DFT (r2SCAN) gives KNaSb2O6 [R3] (remark: doubtful) a direction-averaged hole mass m_h (harmonic mean) of 4.253 m_e.

DFT (PBEsol) predicts that Cu2Y4NaKS8 [Amm2] has a direction-averaged hole mass m_h (harmonic mean) of 0.643 m_e, a Hill-averaged shear modulus G_H of 32.89 GPa, a Young's modulus E in the Hill approximation of 82.88 GPa, a maximum zone-centre phonon frequency ω_max of the modelled cell of 340.1 cm^-1 and an energy of mixing ΔE_mix (reference states: KY2CuS4 and NaY2CuS4, both in space group Cmcm) of 1.625 meV per atom.

DFT (PBE) gives SnGeSi2O8 [P1] (remark: doubtful) a direction-averaged hole mass m_h (harmonic mean) of 2.969 m_e.

PBE+D3(BJ) gives SnMg2GeO4 [Pm] a direction-averaged hole mass m_h (harmonic mean) of 1.027 m_e.

DFT (PBEsol) gives Na3Cl2I [P-3m1] a direction-averaged hole mass m_h (harmonic mean) of 0.761 m_e.

r²SCAN+D3(BJ) gives an isolated sheet of PbF4 [I4/mmm] (3 ML) (remark: doubtful) a direction-averaged hole mass m_h (harmonic mean) of 8.243 m_e.

DFT (PBEsol) predicts that ordered Ge1.5Sn1.5N4 [Pm] (remark: doubtful) has a direction-averaged hole mass m_h (harmonic mean) of 1.618 m_e.

r²SCAN+rVV10 gives a sheet of H2NiO2 [P-3m1] (1 layer) a direction-averaged hole mass m_h (harmonic mean) of 1.148 m_e and a largest on-site spin moment of 1.685 μB.

PBE+D3(BJ) predicts that In2SeS [R3m] has a direction-averaged hole mass m_h (harmonic mean) of 0.214 m_e.

DFT (PBEsol) predicts that SnHf2SiO8 [I-4m2] has a direction-averaged hole mass m_h (harmonic mean) of 3.504 m_e.

PBE+D3(BJ) predicts that an isolated sheet of Zn2PI [R3m] (2 ML) has a direction-averaged hole mass m_h (harmonic mean) of 0.176 m_e.

DFT (LDA) predicts that InAlSc4N6 [Cmmm] (remark: doubtful: the gap is so narrow that the bands may be inverted) has a direction-averaged hole mass m_h (harmonic mean) of 0.491 m_e.

DFT (LDA) predicts that an isolated sheet of BiSb5Te9 [Cm] (2 ML) has a direction-averaged hole mass m_h (harmonic mean) of 0.328 m_e.

DFT (PBE) predicts that Al4ScYN6 [Cm] has a direction-averaged hole mass m_h (harmonic mean) of 0.484 m_e and an energy of mixing ΔE_mix (reference states: YSc5N6 and YAl5N6, both in space group C2/m) of 66.33 meV per atom.

PBE+D3(BJ) gives MoSeTe [R3m] a direction-averaged hole mass m_h (harmonic mean) of 1.051 m_e, a Hill-averaged shear modulus G_H of 37.35 GPa, a Young's modulus E in the Hill approximation of 90.94 GPa, a stiffness matrix element C11 of 158.7 GPa and a stiffness matrix element C12 of 37.02 GPa.

r²SCAN+D4 predicts that ordered Bi2S1.5Te1.5 [C2/m] has a direction-averaged hole mass m_h (harmonic mean) of 0.105 m_e.